Computed values

formula  space group  case  theory  remark  result
Ti2VCN2  P3m1  neutral N vacancy (next to 3 Ti and 3 V), 24-atom cell, from the pure elements  MACE-MPA-0 (machine-learned potential)  -  defect formation energy 2.05 eV
spinel Ga2MgO4  No. 227  neutral interstitial oxygen, 28 atoms per supercell, pure elements as reference  PBE+D3(BJ)  doubtful: it includes the strain energy of another functional's geometry  defect formation energy 2.27 eV
ordered In0.5Ga0.5Se0.5Te0.5  No. 160  -  GGA-PBEsol  -  mean electron mass 0.08 m_e
Si3Ge  P-4m2  -  GGA-PBE  -  volume 21.1 Å³/atom
ZrTe5  No. 63  free-standing 2D crystal, 1-layer-thick film  r2SCAN+D3(BJ)  -  work function 4.44 eV
Ni2CoFeB2  No. 42  -  GGA-PBE  -  net moment 0.53 μB/atom
PtTe  No. 166  bromine dopant on a tellurium site, site fraction 1/14  rev-vdW-DF2  -  substitution energy 0.24 eV
AlGa3In2As6  No. 6  neutral arsenic on the indium site (site 1 of 2), 24-atom supercell  GGA-PBEsol  -  mean outward shift of the defect site's first shell of neighbours -0.019 Å; largest shift of a host atom 0.101 Å